Calculated properties

* gas-phase reaction Ir(iPr-amd)3 + H2O → Ir(OH)(iPr-amd)2 + HiPr-amd, iPr-amd: N,N'-diisopropylacetamidinato: PBE0-D3(BJ) (remark: not checked against measurements; the saddle lies below the separated products; the barrier from the reactants' complex may be much higher) ΔS‡ (298 K, 1 bar), one step, relative to separated reactants -141 J/(mol K)
* gaseous SiF3I, name: trifluoroiodosilane: G0W0@ωB97X-D3(BJ)//ωB97X-D3(BJ) (remark: not checked against measurements) IE of occupied level 8, numbered from the top with degenerate levels merged 20.5 eV, IE of occupied level 9, numbered from the top with degenerate levels merged 22.5 eV, IE of occupied level 10, numbered from the top with degenerate levels merged 38.1 eV, IE of occupied level 11, numbered from the top with degenerate levels merged 39.0 eV